Simulation summary

At the r2SCAN+rVV10 level, a surface Ru atom (bonded to H and 9 Ru, and to S of the adsorbate; 0.1 Å above the adsorbate-free surface's top heavy atom) beside reacted HexSH (split into C6H13S (on Ru) and H (on Ru)) on pristine ruthenium (0001) substrate (coverage 0.99 per nm²) (remark: other products may be lower) shows a d(Ru–H) of 1.83 angstrom, a lower end of the Ru–Ru bond-length range of 2.62 angstrom, a largest bonded Ru–Ru distance of 2.78 angstrom and an interatomic distance of the Ru-S bond (substrate to adsorbate) of 2.30 angstrom.